At the DFT (r2SCAN) level, Mg in bcc Mo at the Σ = 3 symmetric tilt boundary, GB plane (112), rotation axis [1-10] (on the Mo site under the strongest compression, 1 solute/0.73 nm²) (remark: this method missed its lab check) shows a segregation energy from a substitutional site in bulk Mo (negative if bound) of 0.13 eV.